DFT results

crystal, space group, functional, me* [m_e]
ordered KBr0.2Cl0.8, "C2/m, monoclinic", r2SCAN+rVV10, 0.44
Ac2Cs3PmSe6, "C2/m, monoclinic", r2SCAN+rVV10, 0.52